DFT results

According to r2SCAN+D4, tetragonal Hf2NbTe2 (I4/mmm) has an E_f of -0.69 eV/atom.
At the r2SCANh level, Sr2YNbO6 (P21/c) shows an E_f of -3.40 eV/atom.
At the r2SCAN+rVV10 level, shandite Rh3Tl2S2 shows an E_f of -0.41 eV/atom.
According to r²SCAN, cubic CsRh4Sb12 (Im-3) has an E_f of -0.45 eV/atom.
According to r²SCAN, monoclinic Sr2CaWO6 has an E_f of -3.07 eV/atom.
According to r2SCAN+rVV10, Y2Ge (Pnma) has an E_f of -0.78 eV/atom.
At the GGA-PBEsol level, simple cubic barium bismuthate shows an E_f of -1.87 eV/atom.
At the HSE06+D3 level, tetragonal Ag2GaAlTe4 (I-4) shows an E_f of -0.35 eV/atom.
According to r2SCAN+rVV10, Cu2CdGeTe2S2 (C2) has an E_f of -0.33 eV/atom.
At the r²SCAN level, hexagonal TmTa2B6 (P6/mmm) shows an E_f of -0.78 eV/atom.
According to r²SCAN, Nb3Bi (Pm-3n) has an E_f of -0.04 eV/atom.
At the r²SCAN level, cubic V3Zn2N (P4_132) shows an E_f of -0.65 eV/atom.